Calculated properties

Formula, Symmetry, Case, Theory, Result
triclinic MoTe4Br, P-1, -, r2SCAN+D3(BJ), longest distance from Br to its first shell of neighbours 3.219 Å
orthorhombic AgNa4F3Br2, Immm, -2% strain applied along the [010] axis, DFT-PBEsol, longest distance from Br to its first shell of neighbours 3.054 Å; mean transverse strain 0.421 %